Computed values

Q: What does r2SCAN+rVV10 give for BaPd2SnBi (P21/m)?
A: The stiffness coefficient c35 is 0.6 GPa.

Q: What does r2SCAN+U give for rhombohedral CoRuF6 (R-3)?
A: The per-axis rms displacement of Co atoms from equilibrium at 298 K is 0.092 Å, the per-axis rms displacement of Ru atoms from equilibrium at 298 K is 0.082 Å and the per-axis rms displacement of F atoms from equilibrium at 298 K is 0.116 Å.

Q: What does r2SCAN+SOC give for mobile electrons in antiperovskite Sr3GeO (Pnma) (remark: The undoped crystal's own electrons and holes change the coefficient by 10 μV/K or more up to 10¹⁸ per cm³ at 600 K and up to 10¹⁹ at 900 K, and the second set's often at heavier doping and lower temperature too. Those values hang on the gap, and on giving electrons and holes the same relaxation time. r2SCAN usually makes a gap too narrow. HSE06 gives these bands a gap of 0.70 eV)?
A: The thermopower at 300 K for a doping level of 1e+21 cm⁻³ is -25 μV K⁻¹.

Q: What does r2SCAN+SOC give for monoclinic BiInS2 (C2/c) (remark: The undoped crystal's own electrons and holes change the coefficient by 10 μV/K or more up to 10²¹ per cm³ at 300 K, up to 10²¹ at 600 K and up to 10²¹ at 900 K, and the second set's often at heavier doping and lower temperature too. Those values, of which some even have their sign reversed, hang on the overlap, and on giving electrons and holes the same relaxation time. r2SCAN can close a real gap. HSE06 gives these bands no gap)?
A: The S (undoped, 300 K) is -1 μV K⁻¹.

Task: estimate the r2SCAN+SOC result for orthorhombic VFe2Rh5 (Pbam).
Answer: magneto-crystalline anisotropy energy density K_MCA 0.54 MJ/m³, MCA energy 0.12 meV per magnetic atom, magnetic anisotropy field HK 1.4 T, magnetic hardness parameter √(K/(μ₀M_s²)) 0.85 and upper bound on (BH)_max 185 kJ/m³

Q: What does r2SCAN+SOC give for tetragonal Ti2Pd5Cu (I4/mmm)?
A: The orbital moment per Ti atom (M ∥ a) is -0.003 Bohr magnetons.

Q: What does r2SCAN+rVV10 and r2SCAN give for Ba3BPS7 (Pnma)?
A: The hole Fröhlich coupling constant is 4.02 and the E_bind of the hole polaron is 98 meV.

Task: estimate the r2SCAN+rVV10 with HSE06 band edges result for P-3m1 MgO2H2(0001) on P4/nmm Bi2OS2(001).
Answer: valence band lineup (film measured from the substrate) -0.69 eV and conduction band lineup (film measured from the substrate) 5.19 eV

Q: What does r2SCAN+rVV10 give for monoclinic Ba2IrGe (Cm)?
A: The bare plasma frequency ωpl is 2.58 eV, the Fermi velocity vF (rms) is 3.54 ×10⁵ m/s, the interconnect figure of merit ρλ is 29.7 ×10⁻¹⁶ Ω m², the smallest intraband plasma frequency is 0.74 eV, the Drude plasma energy (maximum over directions) is 3.21 eV and the product of bulk resistivity and mean free path (ρ0λ) along the optimal axis is 20.2 ×10⁻¹⁶ Ω m².

Q: What does DFT (r2SCAN) give for iridium-193 Mössbauer spectra of tetragonal VRuIr2 (P4/mmm)?
A: The quadrupole splitting ΔEQ of Ir is -0.56 mm/s, the principal component of the electric field gradient at the iridium site is -3.43 ×10²¹ V/m² and the EFG asymmetry parameter η at the Ir site is 0.61.

Task: estimate the DFT (r2SCAN) result for orthorhombic NiAu2Te2 (Ibam).
Answer: principal component of the electric field gradient at the gold site -9.21 ×10²¹ V/m² and EFG asymmetry parameter η at the Au site 0.36

Q: What does DFT (r2SCAN) give for gold-197 Mössbauer spectra of monoclinic AgAu4Ga2 (C2/m)?
A: The quadrupole splitting ΔEQ of Au is -1.50 mm/s, the principal component of the electric field gradient at the gold site is -13.8 ×10²¹ V/m² and the EFG asymmetry parameter η at the Au site is 0.38.

Q: What does DFT (r2SCAN) give for orthorhombic Mg14HfAl (Amm2)?
A: The electron population outside the atomic regions per formula unit is 0.70.

Task: estimate the DFT (r2SCAN) result for tetragonal MnIr4CuGa2 (P4/mmm).
Answer: modulus of the iridium nuclear quadrupole coupling e²Qq/h 66.8 MHz and highest-frequency Ir NQR line 36.7 MHz

Task: estimate the r2SCAN+rVV10 result for gold-197 Mössbauer spectra of tetragonal Ba7AuBi2O2 (I4/mmm).
Answer: quadrupole splitting ΔEQ of Au 0.26 mm/s, principal component of the electric field gradient at the gold site 2.31 ×10²¹ V/m² and EFG asymmetry parameter η at the Au site 0.59

Task: estimate the hybrid DFT (HSE06) result for orthorhombic CaCoO(AsO4) (P2_12_12_1).
Answer: largest magnitude of the magnetisation integrated over one Co-centred atomic sphere 2.92 Bohr magnetons

Task: estimate the r2SCAN+SOC result for orthorhombic V2RhGa (Pmmn).
Answer: orbital contribution to the V magnetic moment with spins oriented along [0.02 0 1] -0.008 Bohr magnetons and orbital contribution to the V magnetic moment with spins oriented along [1 0 −0.01] -0.010 Bohr magnetons

Task: estimate the DD-RSH-CAM result for H at an interstitial site in monoclinic Cs3Al2Sb3 (P2_1/m).
Answer: (+/-) defect level above the top of the valence band 0.87 eV and (+/-) defect level below the bottom of the conduction band 0.59 eV

Task: estimate the r2SCAN+rVV10 with HSE06 band edges result for a Nb-for-Sn substitution in triclinic Sn(IO3)4 (P-1) (in equilibrium with the phases into which the crystal would decompose).
Answer: formation energy at the VBM for charge state +1 -1.36 eV, formation energy at the VBM for charge state 0 1.78 eV, formation energy at the VBM for charge state -1 4.39 eV, formation energy at the VBM for charge state -2 7.82 eV and formation energy at the VBM for charge state -3 10.59 eV

Q: What does DFT (r2SCAN) give for tetragonal LaIrPdSi2 (I-4m2)?
A: The modulus of the iridium nuclear quadrupole coupling e²Qq/h is 294 MHz and the highest-frequency Ir NQR line is 147 MHz.

Task: estimate the DFT (r2SCAN) result for TaNbIrPt (Pmmm).
Answer: principal component of the electric field gradient at the platinum site -5.97 ×10²¹ V/m² and EFG asymmetry parameter η at the Pt site 0.11

Q: What does r2SCAN+U give for orthorhombic EuH2 (Pnma)?
A: The Curie–Weiss temperature is 20 K.
Experiment gives EuH2 (Pnma) a Curie-Weiss temperature of 25 K (polycrystal, inverse susceptibility).

Task: estimate the r2SCAN with HSE06 band edges result for a C-for-O substitution in NiAs-type BaO (P6_3/mmc).
Answer: number of unpaired electrons per defect of charge +2 2

Task: estimate the DFT (r2SCAN) result for cubic LaPdAu4 (F-43m).
Answer: principal component of the electric field gradient at the gold site -21.9 ×10²¹ V/m², EFG asymmetry parameter η at the Au site 0.00, modulus of the gold nuclear quadrupole coupling e²Qq/h 290 MHz and highest-frequency Au NQR line 145 MHz

Q: What does r2SCAN+rVV10 give for hexagonal EuAgBi (P6_3/mmc)?
A: The density of states at the Fermi level with spin-orbit coupling is 0.25 per eV per atom.

Task: estimate the r2SCAN with HSE06 band edges result for Cl on O's site in tetragonal scheelite BiVO4 (I41/a) (in the growth that favours it most).
Answer: formation energy with the Fermi level at midgap 1.01 eV

Task: estimate the DFT (r2SCAN) result for the 197Au Mössbauer spectrum of Lu2Au (Pnma).
Answer: quadrupole splitting ΔEQ of Au 2.47 mm/s, principal component of the electric field gradient at the gold site 20.8 ×10²¹ V/m² and EFG asymmetry parameter η at the Au site 0.88

Task: estimate the DFT (r2SCAN) result for tetragonal Sc2Mg2Ag2AuTl (P-4m2).
Answer: principal component of the electric field gradient at the thallium site 0.48 ×10²¹ V/m²

Task: estimate the r2SCAN with HSE06 band edges result for a Nb-for-Hf substitution in monoclinic ordered Sr0.25Ca0.75HfO3 (Pm) (site 2c at 0.49 0.25 0.96) (remark: further charges may be stable).
Answer: (+/0) defect level above the top of the valence band 4.55 eV and (+/0) defect level below the bottom of the conduction band 1.52 eV

Task: estimate the r2SCAN+SOC result for tetragonal Ni2CoSi (P4/mmm).
Answer: magneto-crystalline anisotropy energy density K_MCA 0.48 MJ/m³ and MCA energy 0.13 meV per magnetic atom

Q: What does r2SCAN+rVV10 give for a-Sb37Se63?
A: The mean coordination number ⟨r⟩ is 2.475.

Task: estimate the r2SCAN with HSE06 band edges result for a Cr-for-Ti substitution in monoclinic Ba2Ti4O9F2 (C2/m) (site 4i at 0.17 0 0.23, in the growth that favours it most) (remark: further charges may be stable).
Answer: formation energy with the Fermi level at midgap 0.78 eV